Simulation summary

When In_Ga in Mn₂Ir₂Co₂GaSi (No. 115) (1 in 4) is calculated with r2SCAN meta-GGA, the mean density of states in a window of roughly ±0.4 eV centred on EF is 0.391 states/eV per atom, the degree of spin polarisation around EF is 51.02 %, the total magnetic moment per cell is 36.65 μB and the maximum local spin moment is 3.582 μB.
We ran WC on Pd₂Cu₃ (No. 12) and found that its mean density of states in a window of roughly ±0.4 eV centred on EF is 0.409 states/eV per atom.